First-principles data

PW91 gives simple cubic Se (space group Pm-3m) a density of states within about 0.4 eV of the Fermi level of 0.479 states/eV per atom. LDA predicts that Ni6AlSi (space group P4/mmm) (remark: doubtful) has a density of states within about 0.4 eV of the Fermi level of 0.697 states/eV per atom. WC gives neutral interstitial hydrogen in hcp aluminium (48-atom simulation cell) (remark: doubtful) a density of states within about 0.4 eV of the Fermi level of 0.438 states/eV per atom. LDA predicts that a substitutional phosphorus impurity at the selenium site in palladium diselenide (space group Pa-3) (sublattice concentration 1/16) has a density of states within about 0.4 eV of the Fermi level of 0.544 states/eV per atom.